{"compound": "Sr6HfO8 (strontium hafnium oxide)", "space_group": "Fm-3m", "method": "HSE06 hybrid DFT", "calculated least direct gap [eV]": 5.12, "calculated band gap with spin-orbit coupling [eV]": 5.08}
{"compound": "rhombohedral Bi2MnSe4", "method": "HSE06 hybrid DFT", "calculated least direct gap [eV]": 1.16}